compound & space group & theory & maximum principal-axis Born charge Z* for W [e] \\
\hline
monoclinic TaWO₅ & C2/c & derived from Berry phases for the Born charges (r2SCAN+U) & 10.08 \\